{"formula": "a-InGaZnO4 obtained at a quenching rate of 270 K ps⁻¹", "case": "Ga atom (with a share of the trapped electrons; neighbours O at 1.86, 1.87 and 1.90 Å; nearest metal Ga at 2.37 Å; 4.18 Å from the defect) at interstitial H (charge -1; as a hydroxyl; nearest metals Ga at 2.3 Å, Ga at 2.6 Å, In at 2.9 Å, Ga at 2.9 Å and Zn at 3.0 Å)", "xc": "DFT-r2SCAN", "remark": "a learned potential made the glass; metals trap two of the electrons, and in HSE06 such forms are almost never as stable as charge +1; includes a lasting rearrangement of the glass", "change in s-orbital occupation in the atomic sphere relative to the same atom in the defect-free structure": 0.09}